{"compound": "bare NiSi(010), in the setting Pnma, whose b is the shortest axis", "system": "surface Ni atom (bonded to 4 Si, and to Cl and W of the adsorbate; 0.3 Å above the adsorbate-free surface's top heavy atom) beside reacted WCl5 (split into Cl4W (on Ni and Si) and Cl (on Si)), coverage 0.89 per nm²", "method": "r2SCAN+rVV10", "remark": "the thin slab distorts; the surface is metastable, as it has a lower form; other products may be lower", "shortest bond length Ni-Si [Å]": 2.24, "longest bond length Ni-Si [Å]": 2.38, "bond length Ni-Cl (to the adsorbate) [Å]": 2.29, "bond length Ni-W (to the adsorbate) [Å]": 2.83}